DFT results

With DFT-r2SCAN, we obtain for ordered Ba0.5Ca1.5Si5O3N6 (P1) (remark: signs depend on the cell's orientation) a SHG tensor component d12 of -0.38 pm/V, a SHG tensor component d23 of -0.11 pm/V, a SHG tensor component d16 of 0.11 pm/V and a SHG tensor component d22 of -0.03 pm/V.
With r2SCAN + spin-orbit coupling, we obtain for holes in Al2SnO(BO3)2 (R32) (remark: The holes are so heavy that they may hop rather than move in bands, which the calculation assumes) a maximum power factor per unit relaxation time (PF/τ) at 300 K of 14 ×10¹⁰ W/(m K² s), a maximum power factor per unit relaxation time (PF/τ) at 600 K of 13 ×10¹⁰ W/(m K² s) and a maximum power factor per unit relaxation time (PF/τ) at 900 K of 11 ×10¹⁰ W/(m K² s).
Calculations on RbCdAuS2 (Pcca) with DFT-HSE06 yield a clamped-ion dielectric permittivity ε(∞) of 4.50, an optical refractive index of 2.12, an optical birefringence of 0.235, an electronic zero-frequency reflectivity R(0) of 0.129 and an electronic dipole polarizability of 17.1 Å³ per formula unit.
Calculations on BaLiF3 (Pm-3m) (at T = 300 K) with DFT-r2SCAN yield a cubic-to-harmonic force ratio in percent at classical thermal displacements of 15, a percentage share of four-phonon interactions in the scattering of heat-conducting phonons of 11 and a coherence contribution to lattice thermal conductivity in percent of 10.